Calculations on BaCuAgO2 [C2/c] with hybrid DFT (HSE06) (remark: doubtful: it includes the strain energy of another functional's geometry) yield an E_mix (ref. BaCu₂O₂ and BaAg₂O₂, both I41/amd) of -8.664 meV/atom.